Calculated properties

An In atom (bonded to 5 O at 2.04 to 2.38 Å) in a-InGaZnO4 (low density, 5.24 g/cc) (quenched sample no. 8, free of defects) was studied in DFT-r2SCAN (remark: such values missed their lab check, which had only other elements; a learned potential made the glass), where its ¹¹⁵In nuclear quadrupole coupling constant (C_Q) equals -161 MHz and its EFG asymmetry parameter η equals 0.41.